Simulation summary

Compound & Case & Method & Remark & D_0 [eV] \\
\hline
the gas-phase dissociation LaO → La + O & - & PBE0-D3(BJ)//ωB97X-D3(BJ) & not checked against measurements; includes a large, rough spin-orbit shift; an atom's spin-orbit lowering may be too small & 7.67 \\
the gas-phase dissociation MoCl(PMe3)2 → Mo(PMe3)2 + Cl & - & PBE0-D3(BJ)//ωB97X-D3(BJ) & not checked against measurements & 5.12 \\
reaction CHF2CF2(g) → C2F4(g) + H(g) & parent molecule: 1,1,2,2-tetrafluoroethyl radical & CCSD(T)//ωB97X-D3(BJ) & not checked against measurements & 2.11 \\
gas-phase dissociation SiMe2(NHSiMe3) → SiMe(NHSiMe3) + CH3 & - & B2GP-PLYP-D3(BJ)//ωB97X-D3(BJ) & not checked against measurements & 2.13 \\
reaction AsFCl2(g) → AsCl2(g) + F(g) & - & B2GP-PLYP-D3(BJ)//ωB97X-D3(BJ) & not checked against measurements & 4.48 \\
reaction CH2ClI(g) → CH2Cl(g) + I(g) & - & CCSD(T)//ωB97X-D3(BJ) & not checked against measurements & 2.06 \\
reaction CH3CHF2(g) → CHF2CH2(g) + H(g) & parent molecule: 1,1-difluoroethane & r2SCAN-D4//ωB97X-D3(BJ) & not checked against measurements & 4.22 \\
reaction AlCl3(PH3)(g) → AlCl2(PH3)(g) + Cl(g) & - & ωB97M-V//ωB97X-D3(BJ) & not checked against measurements & 5.28 \\